Simulation summary

crystal; symmetry; case; theory; density of states N(E) averaged over approximately E_F ± 0.4 eV [states/eV per atom]; spin polarisation in the vicinity of the Fermi level [%]; largest single-site spin moment (m_max) [μ_B]
V4Se7S; P3m1; ferromagnetically ordered; HSE06+D3(BJ); 0.293; 47.52; 1.442
Mn2Ag2AsS6; C2/m; ferromagnetically ordered; PBEsol; 0.531; -55.80; 1.665